[HSE06] In replacing Hf near the interface of an amorphous HfO2 layer on amorphous InGa3Zn2O8, 5.7 Å into the amorphous HfO2 from interface 1, at a site bonded to 7 O (remark: one site in one model; a metastable level; involves a charge at which the stack's own anions bond to each other; this method missed its lab check): +1/0 trap level above the valence band edge of amorphous InGa3Zn2O8 = 2.12 eV, E_CBM(a-InGa3Zn2O8) − ε(+1/0) = 0.74 eV, +1/0 trap level above the valence band edge of amorphous HfO2 = 1.60 eV, E_CBM(a-HfO2) − ε(+1/0) = 3.95 eV